{"compound": "InO4Te2Ti5", "space_group": "P4/mmm, tetragonal", "method": "r2SCAN", "mean surface energy of the equilibrium shape [J/m²]": 0.31, "share of the equilibrium shape on its main form of face [%]": 74, "flatness of the equilibrium shape": 5.8, "elongation of the equilibrium shape": 1, "sphericity of the equilibrium shape": 0.58, "formation energy of a 5 nm particle [eV per atom]": -1.961}
{"compound": "PbTe3W", "space_group": "P-1, triclinic", "method": "LDA", "mean surface energy of the equilibrium shape [J/m²]": 0.28, "share of the equilibrium shape on its main form of face [%]": 64, "flatness of the equilibrium shape": 3.47, "elongation of the equilibrium shape": 1.14, "formation energy of a 5 nm particle [eV per atom]": -0.093}